First-principles data

Si6CSn3Ge2 (space group Cm) / r²SCAN (remark: doubtful: it includes the strain energy of another functional's geometry) / mixing enthalpy with respect to Cm Si6CSn5 and Cm Si6CGe5: 92.28 meV per atom
Si6CSnGe4 (space group Cm) / GGA-PBE (remark: doubtful: the cell and its end members may not have kept one structure) / mixing enthalpy with respect to Cm Si6CSn5 and Cm Si6CGe5: 17.38 meV per atom